First-principles data

an oxygen vacancy near the a-Al$_{2}$O$_{3}$/β-Ga$_{2}$O$_{3}$($\bar{2}$01) interface (4.4 Å into the amorphous Al2O3 from interface 2, at a site bonded to 3 Al) was studied in TASK (remark: one site in one model; one charge is only metastable; the same calculation in HSE06 missed its lab check), where its (+1/0) charge transition level above the VBM of β-Ga$_{2}$O$_{3}$ equals 4.23 eV.